Simulation summary

Formula & Space group & Functional & Computed band gap E$_g$ [eV] \\
\hline
WRe2Os2C2 & P63/mmc & DFT-r2SCAN & 0.00 \\
Ru$_4$FeTa$_3$ & Pbam, no. 55 & DFT-r2SCAN & 0.00 \\
Fe3Al8 & C2/c & DFT-r2SCAN & 0.00 \\
Al$_3$Cu$_8$Ti$_4$Hf & Pm-3m, no. 221 & DFT-PBEsol & 0.00 \\